Simulation summary

Compound & Symmetry & Case & Functional & Remark & Result \\
\hline
KScSeTe & R3m & (11-20) face, 6.1 Å slab & HSE03 & - & calculated minimum direct band gap 1.699 eV \\
Br$_7$ClMo$_2$ & Cm & - & r2SCAN+rVV10 & - & enthalpy of formation -0.92 eV atom⁻¹ \\
YZnSn & P63/mmc & Lu substituting for Y (next to 6 Zn), 1 in 12 & rev-vdW-DF2 & doubtful: it includes the strain energy of another functional's geometry & substitution energy 0.44 eV \\
N$_5$Nb$_3$Ta & Cm & - & PET-MAD-S 1.6 (machine-learned potential) & - & enthalpy of formation -1.27 eV atom⁻¹ \\
F$_2$O$_6$P$_2$Te & P-3 & 2D form, thickness of 2 layers & N12-SX & - & CBM depth below vacuum 2.73 eV \\
Al$_3$Fe$_4$Ga & Pmmm & - & DFT (PBEsol) & - & electronic DOS in a window of about ±0.4 eV centered on the Fermi energy 1.101 states/eV per atom; spin polarization near the Fermi level -57.48 %; maximum atom-resolved spin moment 0.988 μB \\
AuBa$_2$InO$_4$ & P4/mmm & neutral missing Au atom (VAu), supercell size: 32 atoms & DFT (PBEsol) & doubtful: the moment doesn't fit the electron count, so bands are partly filled on this k-mesh & total magnetization of the cell 0.778 μB; maximum atom-resolved spin moment 0.145 μB \\
Hf2N2Se & P63/mmc & (11-20) surface, 5.4 Å film & HISS & - & CBM depth below vacuum 4.65 eV \\
HfZr2S6 & P-3m1 & (11-20) surface, 7.0 Å film & r2SCAN meta-GGA & - & mean nearest-neighbor separation 2.465 angstrom; height difference between the highest and lowest nuclei in the film 6.670 angstrom; minimum distance between any two atoms 2.422 angstrom \\
TaPdCu4 & F-43m & W substituting for Ta, 1 in 4 & HSE06 hybrid DFT & doubtful: the average over energy may be far from the value at the Fermi level itself, and can even change the other way & electronic DOS in a window of about ±0.4 eV centered on the Fermi energy 0.375 states/eV per atom \\
CaO$_6$S$_2$ & - & Sc on the Ca site (ScCa) in a sheet, substituted fraction x = 1/4 & DFT-LDA & - & total magnetization of the cell 1 μB; maximum atom-resolved spin moment 0.821 μB \\
AuZnGe & F-43m & (110) surface, 4.3 Å film & HSE06 hybrid DFT & - & work function Φ 4.58 eV \\
K$_2$PdS$_2$ & Pbam & (100) face, 10.2 Å slab & r2SCAN meta-GGA & - & surface energy γ 0.61 J/m² \\
TaNbB2 & P4/mmm & - & PET-OMat-S (machine-learned potential) & - & volume 12.3 A^3/atom \\
tetragonal rutile O$_2$V & - & Fe on the vanadium site (Fe$_\text{V}$), substituted fraction x = 1/8 & r2SCAN meta-GGA & - & unit-cell edge length a 4.529 angstrom; lattice parameter c 2.858 angstrom; mean dopant–neighbour distance over the 6 closest atoms 1.988 angstrom; ΔV/V (per-atom volumes) 0.517 % \\
Br$_6$CaPb$_2$ & - & Se on the Br site (SeBr) (next to 3 Pb) in a sheet, substituted fraction x = 1/18 & r2SCAN meta-GGA & - & calculated largest gap near E$_F$ 2.716 eV; calculated HOMO-LUMO gap 0.516 eV \\
La3Pt2In3 & P-62m & (10-10) surface, 20.2 Å film & r2SCAN meta-GGA & - & surface energy γ 1.14 J/m² \\
GaAl2B2N5 & Imm2 & (010) surface, 7.1 Å film & DFT-LDA & - & calculated minimum direct band gap 1.817 eV \\
Be2SeTe & I-42d & (110) surface, 7.6 Å film & r2SCAN meta-GGA & - & surface energy γ 0.47 J/m² \\
Sc3Bi2Se & C2/m & Mo substituting for Bi (site 2 of 3), 1 in 12 & r2SCAN meta-GGA & - & mean dopant–neighbour distance over the 6 closest atoms 2.754 angstrom; ΔV/V (per-atom volumes) -0.886 % \\
Sc3Ru2PdIn3 & P-62m & (10-10) surface, 6.6 Å film & HSE06 hybrid DFT & - & electronic DOS in a window of about ±0.2 eV centered on the Fermi energy 0.617 states/eV per atom \\
RhTa$_2$Zr$_2$ & I4/mmm & - & vdW-DF-C09 & - & calculated band gap 0.00 eV \\
Pt$_3$Se$_4$Te$_2$ & R3 & Br on the Te site (BrTe) (site 2 of 2), substituted fraction x = 1/8 & TM & - & electronic DOS in a window of about ±0.4 eV centered on the Fermi energy 0.345 states/eV per atom \\
BiO$_8$V$_2$Y & I-4m2 & (100) face, 3.6 Å slab & DFT-LDA & - & CBM depth below vacuum 4.14 eV \\